First-principles data

compound, space group, case, method, computed E_gap [eV]
platinum diselenide, -, 2D slab, HSEsol, 1.96
monoclinic Ge4SSe2Te, "Pm, No. 6", (001)-plane biaxial strain: +2%, LDA+SOC, 0.58
YInAlN3, I4mm, -, PBE0@PBE, 2.67
tetragonal Ge2SiN4, "I-42d, No. 122", +1.5% [100] uniaxial strain, HSE06@PBE, 3.73